Calculated properties

Calculations on Sn substituting for Nb in NbPO5 (space group P4/nmm) (1 in 4) with DFT-r2SCAN yield a unit-cell parameter a of 6.456 Å, a lattice parameter c of 4.065 Å, a ⟨d_NN⟩ (dopant site, 5-fold coordination) of 2.030 Å and a relative change in volume per atom of 0.226 %.
Calculations on a Br_S center in 2H-NbS2 (2.78% Br doping) with r2SCAN+rVV10 yield a unit-cell parameter a of 3.342 Å, a lattice parameter c of 12.14 Å, a ⟨d_NN⟩ (dopant site, 3-fold coordination) of 2.706 Å and a relative change in volume per atom of 1.071 %.
Calculations on a Sn_Ga center (10-fold site) in intermetallic Sr2Ga3 (space group Fdd2, no. 43) (1 out of 18) with DFT-r2SCAN yield a unit-cell parameter a of 10.59 Å, a lattice parameter b of 15.78 Å, a lattice parameter c of 6.358 Å, a ⟨d_NN⟩ (dopant site, 10-fold coordination) of 3.223 Å and a relative change in volume per atom of 1.322 %.
Calculations on a Ru_Rh center (next to 12 Rh) in intermetallic YRh7 (space group Fm-3m, no. 225) (1 out of 28) with DFT-r2SCAN yield a unit-cell parameter a of 7.798 Å, a ⟨d_NN⟩ (dopant site, 12-fold coordination) of 2.743 Å and a relative change in volume per atom of -0.091 %.
Calculations on Li3AlGa2O6 (lithium aluminum gallium oxide) (space group Cm, no. 8) with DFT-HSE06 yield a unit-cell parameter a of 5.321 Å, a lattice parameter b of 9.216 Å, a lattice parameter c of 5.465 Å, a ρ of 3.711 g/cm3, a mean distance to the closest neighbouring atom of 1.791 Å and a β (conventional cell) of 108.9 °.
With DFT-r2SCAN, we obtain for a Nb_Mo center in D019 MoIr3 (25% Nb doping) a unit-cell parameter a of 5.513 Å, a lattice parameter c of 4.403 Å, a ⟨d_NN⟩ (dopant site, 12-fold coordination) of 2.748 Å and a relative change in volume per atom of 0.720 %.
Calculations on Bi2Se3 (bismuth selenide) (space group C2/m, no. 12) with HSE06+D3 yield a unit-cell parameter a of 7.159 Å, a lattice parameter b of 4.135 Å, a lattice parameter c of 10.14 Å, a ρ of 7.459 g/cm3, a mean distance to the closest neighbouring atom of 2.885 Å and an average bond length from Bi to its 6 closest atoms of 2.954 Å. In experiments on Bi2Se3 (R-3m), the density is 7.51 g/cm³ (298 K).
Calculations on HfSn2PtS8 (space group P3m1) with r2SCAN+rVV10 yield a unit-cell parameter a of 3.621 Å and a lattice parameter c of 23.25 Å.
Calculations on an As_Sb center in tetradymite-type Sb2SeTe2 (space group R-3m, no. 166) (7.14% As doping) with HSE06+D3 yield a unit-cell parameter a of 4.161 Å, a lattice parameter c of 30.19 Å, a ⟨d_NN⟩ (dopant site, 6-fold coordination) of 2.896 Å and a relative change in volume per atom of -0.699 %.
With DFT-r2SCAN, we obtain for Cs2TaBr6 (cesium tantalum bromide) (space group Fm-3m, no. 225) a unit-cell parameter a of 10.86 Å.
With r2SCAN+D3(BJ), we obtain for P substituting for S (site 1 of 3) in In5Ga3Se5S3 (space group P3m1) (1 in 9) a unit-cell parameter a of 3.866 Å, a lattice parameter c of 32.58 Å, a ⟨d_NN⟩ (dopant site, 3-fold coordination) of 2.374 Å and a relative change in volume per atom of -0.456 %.
With DFT-r2SCAN, we obtain for Ta3TiC4 (tantalum titanium carbide) (space group R-3m, no. 166) a unit-cell parameter a of 3.136 Å, a lattice parameter c of 30.67 Å, a ρ of 12.18 g/cm3, a mean distance to the closest neighbouring atom of 2.213 Å and a minimum interatomic distance of 2.200 Å.